DFT results

Within ωB97M-V/SMD//B3LYP-D4 with no outer waters, [Au(C₂H₂N₃)₂]⁻ in aqueous solution (linear, singlet, ligand bound by 2 ring N; ligand, in any protonation state: 1,2,4-triazole) is found to have a ligand ring N–Au Wiberg bond order of 0.41.